Calculated properties

We ran ωB97M-V//ωB97X-D3(BJ) on the gas-phase dissociative ionization e⁻ + ZnMe2(thf) → ZnMe2 + THF⁺ + 2 e⁻ (thf: tetrahydrofuran) (remark: not checked against measurements) and found that its E_th (thermochemical, 0 K) is 9.50 eV.
When one Bi atom on free-standing pristine monolayer GaS is calculated with r2SCAN+rVV10 (remark: this method missed its lab check), the E_bind at the most favourable binding site, free-atom reference, positive when bound is 0.20 eV, the transition-state energy relative to the isolated atom, for passage through the sheet is 3.33 eV, the energy change on moving one Bi atom from the bulk to its most stable site is 2.34 eV and the transition-state energy for passing through the sheet, relative to bulk Bi is 5.88 eV.
We ran r2SCAN+rVV10//rev-vdW-DF2 on the surface reaction CH₃NC(ads) → CH₃(ads) + CN(ads) on Mo/N-terminated β-Mo₂N(001) (remark: not checked against measurements) and found that its energy change of the surface reaction, each species adsorbed on its own is -0.41 eV.
When thermal atomic layer deposition of RuSi from sequential pulses of Ru(CO)₅, SiCl₄ and H₂ on the Ru/Si-terminated (110) surface of CsCl-type RuSi (doses: 10 Pa for 2 s then 100 Pa for 10 s then 100 Pa for 10 s, with 5 s purges) is calculated with a mean-field microkinetic model on optB88-vdW//rev-vdW-DF2 (worse than guessing on published processes) (remark: this model missed its lab check; growth from the precursor alone may be false; the model has no sink for the precursor's carbon, so any that stays limits growth; unlimited, CVD-like growth from an endless supply of gas, off the film's composition), the net growth per cycle of ruthenium at a deposition temperature of 300 °C is 31000 atoms/nm² and the net growth per cycle of silicon at a deposition temperature of 300 °C is 1.7 atoms/nm².
We ran transition-state theory on rev-vdW-DF2//r2SCAN+rVV10 on the reaction MoO2Cl2 → MoO2Cl* + Cl* at a full inhibitor layer of butanal (bound by butanal → C4H7O* + ½ H2; 5.9 per nm²) on bare Mo(110) (1.54 nm² cell, gas at 10 Pa) (remark: not checked against measurements; from a constrained structure, not a true saddle; the adsorbed precursor is ionized, so this holds only at about one per cell; the inhibitors move aside, over an unknown barrier; with estimated vibrations) and found that its common logarithm of the forward reaction rate coefficient (per second, from the adsorbed state) at 400 °C is -2.7.
We ran PBE0-D3(BJ)//ωB97X-D3(BJ) on electron-impact ion-pair formation from gas-phase Ca(O₂CH)₂ yielding Ca(O₂CH)⁺ and O₂CH⁻ (remark: not checked against measurements) and found that its E_th (thermochemical, 0 K) is 7.72 eV.
When a wurtzite AlN(0001) capacitor with shorted VN(001) electrodes (sharp-interface monodomain model, 8 cation planes, VN (NaCl prototype, Fm-3m) strained to the film's in-plane cell) is calculated with spin-polarized r2SCAN+rVV10 on geometries relaxed without spin (remark: the same calculation in r2SCAN+rVV10 missed its lab check; the electrode is strained by up to 7.3%; an electrode reconstructed; sensitive to spin; includes any change in the interface's bonding), the ferroelectric modulation of the electron barrier height (polarisation away from minus towards the electrode) is 0.05 eV.
We ran r2SCAN-D4/SMD//B3LYP-D4 on the aqueous cleavage of the Ge-Ge bond of Ge(GeH3)2F-GeH3 (a cluster model of germanium) by F⁻ (3 further explicit waters, etchant at 1 mol/L, associative path) (remark: this method missed its lab check; the change with temperature is unreliable; ωB97M-V's barriers for Ge and SiGe are far above those from measured etch rates) and found that its base-10 logarithm of the per-bond Eyring rate in s⁻¹ at 80 °C and an etchant concentration of 1 mol L⁻¹ is -6.3.
When the gas-phase DEA channel InH₃(NH₃) + e⁻ → InH₃⁻ + NH₃ is calculated with r2SCAN-D4//ωB97X-D3(BJ) (remark: not checked against measurements), the E_th (thermochemical, 0 K) is 0.08 eV.
When the reaction O-H* + butanal → O-(butanal·H)* on amorphous TiO₂ with 4.1 OH/nm² (1.46 nm² of surface per supercell) is calculated with ωB97M-V//r2SCAN+rVV10 (remark: not checked against measurements; one patch of a glass that a learned potential made), the reaction energy to the adsorbed products, relative to the separated reactants is -0.98 eV.
When B_Si–Al_Si in silicon (charge -1, spin 1/2, about C3v symmetry, nucleus: Si with 1 B at 2.04 Å and 3 Si at 2.39 to 2.40 Å, 2.04 Å from the atom with the most spin, mean of 3 alike) is calculated with PBEsol on HSE06 geometries (remark: probably depends on the cell's size), the ∫(ρ↑ − ρ↓) dV over the atom's Voronoi cell is 0.015 electrons.
When the aqueous cleavage of the Sb-O bond of Sb(OH)2-OSb(OH)2 (a cluster model of the native oxide of a III-V compound of Sb) by water (associative pathway in pure water, 3 extra explicit H2O) is calculated with ωB97M-V/SMD//B3LYP-D4 (remark: this method missed its lab check), the gas-phase electronic term ΔE‡_gas of the Gibbs energy of activation at 25 °C is 16.9 kJ/mol, the implicit-solvent correction to the activation free energy at 25 °C is 14.5 kJ/mol, the zero-point energy contribution to the Gibbs free energy of activation at 25 °C is -3.7 kJ/mol, the thermal enthalpy term ΔH‡_therm of the Gibbs energy of activation at 25 °C is -4.2 kJ/mol and the −TΔS‡ at 25 °C is 54.9 kJ/mol.
When the elementary step SiHF₂* + * → SiF₂* + H* on tetragonal WSi₂(112) with Si termination is calculated with rev-vdW-DF2, the d_TS(Si-H), breaking bond is 1.69 Å, the magnitude of the imaginary frequency at the transition state in the rigid-slab approximation is 87 cm-1, the net Bader charge of the adsorbate at the transition state is -0.34 e and the zero-point energy correction to the forward activation energy is -0.07 eV.
When vacancies created by randomly removing C atoms in tantalum monocarbide in Fm3̄m (c = 5.8/100 per lattice site, or 12% relative to C sites only) is calculated with r2SCAN on PBEsol geometries, the estimated relative weight of Ta states in the Fermi-level PDOS is 87 % and the estimated relative weight of C states in the Fermi-level PDOS is 13 %.
We ran ωB97X-D3(BJ) on gaseous HfCpF3⁻ (doublet, anion of: (cyclopentadienyl)trifluorohafnium) (remark: the ion is at best metastable) and found that its zero-point vibrational energy is 2.420 eV.
We ran ωB97M-V//ωB97X-D3(BJ) on the gas-phase electron-impact dissociative ionization TiClBr + e⁻ → Cl⁺ + TiBr + 2e⁻ (remark: not checked against measurements) and found that its E_th (thermochemical, 0 K) is 18.00 eV.
When an In atom (bonded to 6 O; 3.39 Å from the defect) at an O vacancy (charge 0; the missing O was bonded to 1 In and 2 Ga; nearest metals Ga at 1.6 Å, In at 1.7 Å, Ga at 2.4 Å, Zn at 2.6 Å and In at 3.4 Å) in In-Ga-Zn oxide (amorphous, 3:1:1 metal atomic ratio) is calculated with DFT-r2SCAN (remark: such values missed their lab check, which had only other elements; a learned potential made the glass), the ¹¹⁵In C_Q is 168 MHz and the asymmetry η_Q of the quadrupole coupling tensor is 0.48.
When Er_Si in beta-silicon nitride (direction-averaged, q = -1, n_def = 1e20 cm⁻³, carrier-phonon scattering not included) is calculated with r2SCAN + T-matrix and Boltzmann transport (remark: this method missed its lab check on dopants that give free carriers; the defect's scattering is probably a little low; this method makes the pure crystal's conductivity far too high), the phonon heat conductivity at a temperature of 200 K is 58.6 W m-1 K-1, the phonon heat conductivity at a temperature of 400 K is 42.7 W m-1 K-1 and the phonon heat conductivity at a temperature of 600 K is 33.8 W m-1 K-1.
When Ru_Hf in monoclinic hafnium dioxide (charge-state-specific ground-state geometry) is calculated with DFT-r2SCAN (remark: the supercell may bias an open shell's anisotropy; not checked against measurements), the lowest principal value of the force dipole tensor at defect charge q = -1, Fermi level at the top of the valence band (positive when it dilates the crystal) is -5.4 eV, the middle principal elastic dipole moment at charge -1, Fermi level at VBM (sign convention: positive expands the crystal) is 0.3 eV and the P_1 in the -1 charge state for E_F = E_v (elastic dipole principal values ordered P_1 ≥ P_2 ≥ P_3, positive for dilatation of the crystal) is 4.1 eV.
We ran scalar-relativistic r2SCAN on a neutral Ni atom interacting with a neutral Cd atom in vacuum (lowest electronic state found, positive when Cd carries the partial positive charge) and found that its dipole moment function μ(R) at R = 1.3 Å is -0.92 D, its dipole moment function μ(R) at R = 1.4 Å is -0.91 D, its dipole moment function μ(R) at R = 1.5 Å is -0.69 D, its dipole moment function μ(R) at R = 1.6 Å is -0.42 D, its dipole moment function μ(R) at R = 1.8 Å is 0.25 D and its dipole moment function μ(R) at R = 2 Å is 0.33 D.
We ran binary-encounter-Bethe (BEB) theory on Hartree-Fock orbitals with an ωB97M-V threshold on gaseous FeF2(CO)4 (name: tetracarbonyldifluoroiron) (remark: not checked against measurements; Hartree-Fock's electronic state may differ from DFT's; a ground state's spin is unsure) and found that its Maxwellian electron-impact ionization rate coefficient at T_e = 2 eV is 9.2e-17 m³/s, its Maxwellian electron-impact ionization rate coefficient at T_e = 3 eV is 9.1e-16 m³/s, its Maxwellian electron-impact ionization rate coefficient at T_e = 5 eV is 8.2e-15 m³/s and its Maxwellian electron-impact ionization rate coefficient at T_e = 10 eV is 6.1e-14 m³/s.
We ran CCSD(T)//ωB97X-D3(BJ) on Cl⁻ formation from gaseous NbOCl₃ by electron-induced ion-pair dissociation, leaving NbOCl₂⁺ (remark: not checked against measurements; some of this molecule's thresholds have a large triples correction) and found that its E_th (thermochemical, 0 K) is 9.60 eV.
When the gas-phase DEA pathway from WCl₂(OH) to the fragment anion OH⁻ and its neutral counterpart WCl₂ is calculated with CCSD(T)//ωB97X-D3(BJ) (remark: not checked against measurements; a ground state's spin is unsure), the E_th (thermochemical, 0 K) is 3.03 eV.
When oxygen interstitial defect in amorphous In-Ga-Zn oxide of metal composition In:Ga:Zn = 2:1:2 (relative to (1/2)O₂ with E_F at the CB minimum, site whose relaxed q = 0 state is a peroxy group, bonds in Å: first O to Zn 2.00 and In 2.14, second O to Zn 1.93 and In 2.27) is calculated with HISS (remark: a learned potential made the glass; not checked against measurements, and a related check on crystals missed; one site in one model), the energy required to form the defect in charge state 0 is 0.47 eV and the energy required to form the defect in charge state -2 is -1.13 eV.
We ran rev-vdW-DF2 on r2SCAN+rVV10 geometries on K adatom on a free-standing 1H-WS₂ monolayer containing a single top-layer S vacancy (remark: the same calculation in r2SCAN+rVV10 missed its lab check) and found that its E_bind at the most favourable binding site, free-atom reference, positive when bound is 2.31 eV, its transition-state energy relative to the isolated atom, for passage through the sheet is 8.54 eV, its energy at the global minimum site vs. adatom on the pristine sheet is -1.13 eV and its energy at the top of the pass-through path measured from the adatom state on the pristine monolayer is 9.72 eV.
When decomposition of adsorbed CF₃C(O)₂CHC(CF₃)O to adsorbed CHC(CF₃)O and adsorbed CF₃C(O)O on the Rh(111) surface is calculated with RPBE//rev-vdW-DF2, the intrinsic activation energy of the surface step, from the adsorbed reactant is 0.04 eV.
When the gas-phase electron-impact dissociative ionization e + B(SiH₃)Cl₂ → BCl₂⁺ + SiH₃ + 2e is calculated with B2GP-PLYP-D3(BJ)//ωB97X-D3(BJ) (remark: not checked against measurements), the E_th (thermochemical, 0 K) is 10.92 eV.
We ran PBE0-D3(BJ)//ωB97X-D3(BJ) on the gas-phase dissociative ionization e⁻ + BH(NEtMe) → BH + NEtMe⁺ (rearranged) + 2 e⁻ (remark: not checked against measurements) and found that its E_th (thermochemical, 0 K) is 10.13 eV.
When substitutional Cl on the Al site of the Σ9(221)[11̄0] symmetric tilt grain boundary in CsCl-type NiAl (solute coverage 1.35 atoms/nm²) is calculated with DFT-r2SCAN (remark: a lower structure may exist), the min. Cl-Ni interatomic distance, d_min is 2.18 Å, the min. Cl-Al interatomic distance, d_min is 2.59 Å, the Bader charge of the Cl solute is -0.75 e and the normal expansion relative to the clean grain boundary is 0.06 Å.
We ran optB88-vdW//rev-vdW-DF2 on tantalum boride (Ta₅B₆) in Cmmm (remark: not checked against measurements) and found that its Gibbs energy of formation, harmonic approximation, 200 °C is -0.727 eV per atom, its Gibbs energy of formation, harmonic approximation, 300 °C is -0.724 eV per atom and its Gibbs energy of formation, harmonic approximation, 400 °C is -0.721 eV per atom.
We ran r2SCAN+rVV10 on antipolar orthorhombic HfO₂ (space group Pbca) in which tantalum substitutes for 6.25% of the cations and nitrogen for 3.12% of the anions (cell and ions relaxed to zero stress, single Hf₃₀Ta₂O₆₂N₂ SQS cell) (remark: not checked against measurements) and found that its energy relative to the polar orthorhombic Pca2_1 phase is -18.4 meV per formula unit.
When N_O–Al_In in bixbyite indium sesquioxide (charge-state-specific ground-state geometry) is calculated with DFT-HSE06 (remark: not checked against measurements), the lowest principal value of the force dipole tensor at defect charge q = +1, Fermi level at the top of the valence band (positive when it dilates the crystal) is -14.4 eV, the middle principal elastic dipole moment at charge +1, Fermi level at VBM (sign convention: positive expands the crystal) is -8.4 eV and the P_1 in the +1 charge state for E_F = E_v (elastic dipole principal values ordered P_1 ≥ P_2 ≥ P_3, positive for dilatation of the crystal) is -4.9 eV.